Computed values

CaTi2Au3 (P4/mmm) was studied in SevenNet-0 (machine-learned potential), where its Voigt–Reuss–Hill shear modulus equals 13.14 GPa, its VRH-averaged elastic modulus E equals 37.59 GPa, its second-order elastic constant C11 equals 124.4 GPa, its second-order elastic constant C12 equals 119.8 GPa, its second-order elastic constant C13 equals 65.16 GPa and its second-order elastic constant C33 equals 99.00 GPa.